Computed values

Compound; Symmetry; System; Functional; Result; observed
In2BiSbSe3Te3; -; 2D slab, at the lattice parameters of BiAs2SbSe3Te3; DFT (LDA); computed band gap 0.00 eV; -
InSe; -; 2D slab, +1.5% in-plane biaxial strain; DFT (LDA); electron band mass 0.16 m_0; -
In2NP; P3m1, #156; -; MACE-MPA-0+D3(BJ) (machine-learned potential); E_f 0.02 eV atom⁻¹; -
HfNbCN; R3m, #160; at 5 gigapascals; DFT-PBE; "electronic DOS in a window of about ±0.2 eV centered on the Fermi energy 0.331 states/eV per atom; mean magnitude of the group velocity on the Fermi surface 6.662 10⁵ m/s"; -
Pb2MoO5; C2/m, #12; +1% [010] uniaxial strain; DFT-r2SCAN; "harmonic average of the effective mass of holes over crystal directions 2.152 m_0; strain energy per atom 0.243 meV/atom; uniaxial tensile stress (negative in compression) 0.613 GPa"; -
ordered In0.5Ga0.5O; P-6m2, #187; -; PBE+D3(BJ); computed band gap 0.00 eV; -
YGaN2; R-3m, #166; -; PET-MAD-S 1.6 (machine-learned potential); bulk modulus B0 184 GPa; -
4H-SiC; P63mc, #186; +1.5% (0001) biaxial strain; DFT (LDA); computed band gap 2.13 eV; unstrained SiC (4H, P63mc): band gap = 3.3 eV (approximate)